Simulation summary

α-cristobalite SiO2(101) slab with single (Q3) silanols at a coverage of 4.9 nm⁻², C atom (in C8H23OSb2Si2; bonded to 2 H, O and C) of the adsorbed product of the step O-Sb(OEt)2* + Sb(SiMe3)3 → O-Sb(OEt)(Sb(SiMe3)2)* + SiMe3(OEt) (earlier: Sb(OEt)3 binds at O-H and loses OEt as EtOH), adsorbed at a surface density of 0.61 × 10¹⁴ per cm²
functional: PBEsol ΔSCF on r2SCAN+rVV10 geometries
remark: not checked against measurements; the product may have lower forms; less sure, as electrons probably drifted into a level that the hole pulls down
core-level C 1s binding-energy shift (relative to C bonded to 2 H, O and C in gaseous Sb(OEt)3): 0.09 eV